Q: What does r²SCAN+rVV10 with HSE06 band edges give for the boron interstitial in GeAsSe (No. 52) (remark: a charge may not be stable; a lower state may be missing; a further charge may be stable)?
A: The highest stable charge is 3 e.

Q: What does DD-RSH-CAM give for the tungsten interstitial in cubic zinc monoselenide (remark: a lower state may be missing; a further charge may be stable; this method missed its lab check)?
A: The highest stable charge is 3 e and the lowest stable charge is 0.00 e.

Task: estimate the r²SCAN with HSE06 band edges result for a ruthenium dopant on a silicon site in 3C-carborundum (No. 216).
Answer: highest stable charge 2 e and lowest stable charge 0.00 e

Q: What does DD-RSH-CAM give for a ruthenium dopant on a molybdenum site in 2H-molybdenum(IV) telluride?
A: The highest stable charge is 1 e.

Q: What does DD-RSH-CAM give for an oxygen dopant on a tellurium site in zinc-blende ZnTe?
A: The highest stable charge is 0.00 e and the lowest stable charge is -2 e.

Q: What does r²SCAN with HSE06 band edges give for the fluorine interstitial in HfZrO4 (hafnium zirconate) (No. 4) (an ordered alloy) (remark: a lower state may be missing; the guest may have taken a host atom's site; a charge may not be stable; the carriers may be the host's own)?
A: The highest stable charge is 3 e.

Task: estimate the DD-RSH-CAM result for a phosphorus dopant on a boron site in cubic boron nitride (remark: a further charge may be stable).
Answer: highest stable charge 2 e and lowest stable charge 0.00 e

Task: estimate the HSE06 result for the copper interstitial in ZB gallium monoarsenide (remark: a lower state may be missing; this method missed its lab check).
Answer: highest stable charge 1 e and lowest stable charge 0.00 e

Q: What does r²SCAN with HSE06 band edges give for a lithium dopant on a silicon site in GeSi3 (No. 115) (an ordered alloy, on the 2g site with 2 Si + 2 Ge neighbours at a mean 2.38 Å) (remark: this method missed its lab check)?
A: The highest stable charge is 0.00 e.

Task: estimate the r²SCAN with HSE06 band edges result for a molybdenum dopant on a silicon site in HfSiO4 (hafnium(IV) silicate) (No. 141) (remark: a further charge may be stable).
Answer: highest stable charge 2 e

Task: estimate the HSE06 result for W on Y's site in YAl3N4 (Cm) (an ordered alloy).
Answer: highest stable charge 3 e and lowest stable charge 0.00 e

Task: estimate the HSE06 result for the lithium interstitial in tetragonal magnesium difluoride (remark: a lower state may be missing; a further charge may be stable; this method missed its lab check).
Answer: highest stable charge 1 e and lowest stable charge 0.00 e

Task: estimate the HSE06 result for interstitial H in FeSi-type RuSi (P213) (remark: this method missed its lab check).
Answer: highest stable charge 1 e and lowest stable charge 0.00 e

Q: What does DD-RSH-CAM give for Ge on Al's site in Al7BN8 (Cm) (an ordered alloy, on the 4b site with 4 N neighbours at a mean 1.88 Å) (remark: a lower state may be missing; this method missed its lab check)?
A: The highest stable charge is 1 e.

Task: estimate the HSE06 result for a zirconium dopant on a scandium site in C-type scandium sesquioxide (on the 8a site with 6 O neighbours at a mean 2.12 Å) (remark: this method missed its lab check).
Answer: highest stable charge 1 e and lowest stable charge -1 e

Task: estimate the HSE06 result for the tantalum interstitial in trigonal tellurium (remark: a lower state may be missing; a charge may not be stable; a further charge may be stable; this method missed its lab check).
Answer: highest stable charge 3 e

Q: What does DD-RSH-CAM give for the boron interstitial in rutile tin(IV) oxide (remark: a lower state may be missing; this method missed its lab check)?
A: The highest stable charge is 3 e and the lowest stable charge is 0.00 e.

Q: What does r²SCAN with HSE06 band edges give for Er on Si's site in α-Si3N4 (P31c) (on the 6c site with 4 N neighbours at a mean 1.74 Å) (remark: this method missed its lab check)?
A: The highest stable charge is 1 e and the lowest stable charge is -1 e.

Q: What does HSE06 give for a phosphorus dopant on an oxygen site in ferroelectric lithium metatantalate (remark: a further charge may be stable; not checked against measurements)?
A: The highest stable charge is 7 e and the lowest stable charge is -1 e.

Task: estimate the DD-RSH-CAM result for a bismuth dopant on a lead site in tetragonal lead(II) titanate (No. 99) (remark: a further charge may be stable; this method missed its lab check).
Answer: highest stable charge 1 e and lowest stable charge 0.00 e

Q: What does DD-RSH-CAM give for the argon interstitial in monoclinic hafnium(IV) oxide (No. 14) (remark: the carriers may be the host's own; a lower state may be missing; a further charge may be stable; this method missed its lab check)?
A: The highest stable charge is 2 e.

Task: estimate the r²SCAN with HSE06 band edges result for the chlorine interstitial in diamond-cubic germanium (No. 227) (remark: a lower state may be missing; this method missed its lab check).
Answer: highest stable charge 1 e and lowest stable charge 0.00 e

Task: estimate the HSE06 result for Mn on Ga's site in beta-Ga2O3 (C2/m) (on the 4i site with 6 O neighbours at a mean 2.00 Å) (remark: a charge may not be stable; the carriers may be the host's own; this method missed its lab check).
Answer: highest stable charge 2 e

Task: estimate the HSE06 result for Zr on Ca's site in CaF2 (Fm-3m) (remark: a further charge may be stable).
Answer: highest stable charge 2 e and lowest stable charge 0.00 e

Q: What does HSE06 give for an antimony dopant on a tungsten site in 2H-tungsten(IV) selenide (No. 194) (remark: this method missed its lab check)?
A: The highest stable charge is 0.00 e.

Q: What does r²SCAN with HSE06 band edges give for a palladium dopant on a magnesium site in rock-salt magnesium monoxide?
A: The highest stable charge is 2 e and the lowest stable charge is -2 e.

Q: What does DD-RSH-CAM give for interstitial Cl in zinc-blende AlAs (F-43m) (remark: a lower state may be missing; this method missed its lab check)?
A: The highest stable charge is 1 e and the lowest stable charge is -1 e.

Task: estimate the HSE06 result for a sodium dopant on an aluminum site in zinc-blende aluminum monophosphide (No. 216).
Answer: highest stable charge 1 e and lowest stable charge -2 e

Q: What does HSE06 give for Ge on In's site in zinc-blende InSb (F-43m) (remark: this method missed its lab check)?
A: The highest stable charge is 1 e and the lowest stable charge is 0.00 e.

Task: estimate the DD-RSH-CAM result for Ta on Al's site in CuAu-ordered GaAlAs2 (P-4m2) (an ordered alloy).
Answer: highest stable charge 2 e and lowest stable charge 0.00 e

Task: estimate the r²SCAN with HSE06 band edges result for a scandium dopant on a niobium site in B-diniobium pentoxide (No. 15) (remark: a further charge may be stable).
Answer: highest stable charge 0.00 e and lowest stable charge -2 e

Task: estimate the HSE06 result for the iron interstitial in C (carbon) (No. 227) (remark: a lower state may be missing; a charge may not be stable; this method missed its lab check).
Answer: highest stable charge 2 e